Computed values

1. Si(111), with one H on each top Si atom, etch step Cl2(g) → Cl (on a further Si) + Cl (on its neighbour Si), with the surface's Si-Si and Si-Si and Si-H parted (the first reaction of Cl2 near the Si-Si back bond of (*Si)3SiH), 1.15 nm² cell: transition-state theory on rev-vdW-DF2//r2SCAN+rVV10 (remark: r2SCAN+rVV10 missed its lab check on barriers; another bond may react more easily) log10 of the pseudo-first-order rate constant in s⁻¹ per free site, from the gas at 1 Torr and 25 °C -2.2, log10 of the pseudo-first-order rate constant in s⁻¹ per free site, from the gas at 1 Torr and 250 °C -0.2, log10 of the pseudo-first-order rate constant in s⁻¹ per free site, from the gas at 1 Torr and 600 °C 1.0, log10(k/s⁻¹) from the adsorbed state at 25 °C 4.1, log10(k/s⁻¹) from the adsorbed state at 250 °C 7.5, log10(k/s⁻¹) from the adsorbed state at 600 °C 9.3